Simulation summary

Within r²SCAN, Zr2W2N3 (C2/m) (+1.6% uniaxial strain along [100]) is found to have a mean atomic volume of 12.5 A^3/atom.

orthorhombic W-Ni-Pt compound W2NiPt (Cmcm, orthorhombic) was studied in MACE-MPA-0 (machine-learned potential), where its mean atomic volume equals 14.5 A^3/atom.

Cs2LiVI6 (P-3m1) was studied in r²SCAN, where its mean atomic volume equals 40.2 A^3/atom.

UCo4Al (F-43m) was studied in r²SCAN, where its mean atomic volume equals 12.8 A^3/atom.